At the r²SCAN level, Mn<sub>2</sub>TiSi [Fm-3m] shows a lightness in the CIE L*a*b* color space of 78, an a* of 1, a b* of 1 and a metric chroma C*<sub>ab</sub> of 1.

According to r²SCAN, Ca<sub>2</sub>NiRhSn<sub>2</sub> [Pmc2<sub>1</sub>] has a lightness in the CIE L*a*b* color space of 72, an a* of 6, a b* of -4 and a metric chroma C*<sub>ab</sub> of 7.

At the r²SCAN level, FeRh<sub>2</sub>Cu<sub>2</sub> [R-3m] shows a lightness in the CIE L*a*b* color space of 83, an a* of -2, a b* of 0.00 and a metric chroma C*<sub>ab</sub> of 2.

At the r²SCAN level, Sc2MgRh3 [P4/mmm] shows a lightness in the CIE L*a*b* color space of 76, an a* of 2, a b* of 15 and a metric chroma C*<sub>ab</sub> of 15.

According to r²SCAN, LiRhP [P4/nmm] has a lightness in the CIE L*a*b* color space of 67, an a* of -4, a b* of -11 and a metric chroma C*<sub>ab</sub> of 12.

According to r²SCAN, Cu3Zn2 [R-3m] has a lightness in the CIE L*a*b* color space of 85, an a* of 7, a b* of 5 and a metric chroma C*<sub>ab</sub> of 9.

According to r²SCAN, Ba2InGe2 [C2/m] has a lightness in the CIE L*a*b* color space of 71, an a* of -1, a b* of -1 and a metric chroma C*<sub>ab</sub> of 2.

At the r²SCAN level, Mg<sub>2</sub>Ag<sub>4</sub>Zn<sub>3</sub> [C2/m] shows a lightness in the CIE L*a*b* color space of 83, an a* of 8, a b* of -3 and a metric chroma C*<sub>ab</sub> of 8.